compound  space group  case  theory  result
In2CO  R3m, No. 160  -  WC  electronic DOS in a window of about ±0.2 eV centered on the Fermi energy 0.211 states/eV per atom
cobalt copper silicide (CoCuSi4)  R-3m, No. 166  at 8 gigapascals  DFT-PBEsol  atomic volume 12.8 Å³ per atom